Computed values

| crystal | symmetry | system | method | result |
|---|---|---|---|---|
| iron vanadium oxide FeV₂O₆ | C2/c | temperature: 300 | r2SCAN+U | Γ_4ph/Γ_total of heat-carrying phonons at 300 K (r2SCAN+U, BTE) 32.9 %; r2SCAN+U BTE phonon MFP at 50% thermal conductivity accumulation at 300 K 7.3 nm |
| lutetium molybdenum oxide Lu₂MoO₆ | C2/c | - | r2SCAN+U | Γ_4ph/Γ_total of heat-carrying phonons at 300 K (r2SCAN+U, BTE) 5.2 % |
| copper manganese platinum oxide CuMnPt₂O₆ | Cmmm | temperature: 300 | r2SCAN+U | Γ_4ph/Γ_total of heat-carrying phonons at 300 K (r2SCAN+U, BTE) 11.8 %; r2SCAN+U BTE phonon MFP at 50% thermal conductivity accumulation at 300 K 123.0 nm |
| Y2NiGeO6 | P21/c | temperature: 300 | r2SCAN+U | Γ_4ph/Γ_total of heat-carrying phonons at 300 K (r2SCAN+U, BTE) 4.5 %; r2SCAN+U BTE phonon MFP at 50% thermal conductivity accumulation at 300 K 47.2 nm |
| nickel cobalt oxide NiCoO₂ | P4/mmm | temperature: 300, grain: 20 | r2SCAN+U | Γ_4ph/Γ_total of heat-carrying phonons at 300 K (r2SCAN+U, BTE) 7.6 %; r2SCAN+U BTE phonon MFP at 50% thermal conductivity accumulation at 300 K 70.9 nm |
| vanadium difluoride | Pmn2₁ | temperature: 300 | r2SCAN+U | Γ_4ph/Γ_total of heat-carrying phonons at 300 K (r2SCAN+U, BTE) 13.0 %; r2SCAN+U BTE phonon MFP at 50% thermal conductivity accumulation at 300 K 18.1 nm |
| Ni2Al2Ge2O9 | P-3c1 | temperature: 300 | r2SCAN+U | Γ_4ph/Γ_total of heat-carrying phonons at 300 K (r2SCAN+U, BTE) 3.2 %; r2SCAN+U BTE phonon MFP at 50% thermal conductivity accumulation at 300 K 85.4 nm |
| Li₃Cu₃Mg₁₅Ni₁₆TaO₃₈ | R3 | temperature: 300 | r2SCAN+U | Γ_4ph/Γ_total of heat-carrying phonons at 300 K (r2SCAN+U, BTE) 6.2 %; r2SCAN+U BTE phonon MFP at 50% thermal conductivity accumulation at 300 K 204.2 nm |
| CrGeRuO₆ | P4₂nm | temperature: 300 | r2SCAN+U | Γ_4ph/Γ_total of heat-carrying phonons at 300 K (r2SCAN+U, BTE) 2.6 %; r2SCAN+U BTE phonon MFP at 50% thermal conductivity accumulation at 300 K 95.2 nm; increase in κ_L for isotopically pure versus natural material at 300 K in r2SCAN+U 3.3 % |
| MgMn(BO₃)₂ | R3̄ | temperature: 300 | r2SCAN+U | Γ_4ph/Γ_total of heat-carrying phonons at 300 K (r2SCAN+U, BTE) 4.0 %; r2SCAN+U BTE phonon MFP at 50% thermal conductivity accumulation at 300 K 42.0 nm |
| MgCo2MnO6 | R3 | temperature: 300 | r2SCAN+U | Γ_4ph/Γ_total of heat-carrying phonons at 300 K (r2SCAN+U, BTE) 1.6 %; r2SCAN+U BTE phonon MFP at 50% thermal conductivity accumulation at 300 K 84.5 nm |
| Lu3BiMo2O12 | P-1 | - | r2SCAN+U | Γ_4ph/Γ_total of heat-carrying phonons at 300 K (r2SCAN+U, BTE) 12.2 % |
| lanthanum copper oxide La₂Cu₂O₅ | P1̄ | temperature: 300 | r2SCAN+U | Γ_4ph/Γ_total of heat-carrying phonons at 300 K (r2SCAN+U, BTE) 14.0 %; r2SCAN+U BTE phonon MFP at 50% thermal conductivity accumulation at 300 K 13.3 nm |
| magnesium nickel oxide MgNiO₂ | R3̄m | temperature: 300, grain: 20 | r2SCAN+U | Γ_4ph/Γ_total of heat-carrying phonons at 300 K (r2SCAN+U, BTE) 6.0 %; r2SCAN+U BTE phonon MFP at 50% thermal conductivity accumulation at 300 K 47.0 nm |
| iron(IV) fluoride | R3̄c | temperature: 300 | r2SCAN+U | Γ_4ph/Γ_total of heat-carrying phonons at 300 K (r2SCAN+U, BTE) 17.3 %; r2SCAN+U BTE phonon MFP at 50% thermal conductivity accumulation at 300 K 18.3 nm |
| K2Ti4O9 | P21/m | - | r2SCAN+U | Γ_4ph/Γ_total of heat-carrying phonons at 300 K (r2SCAN+U, BTE) 6.0 % |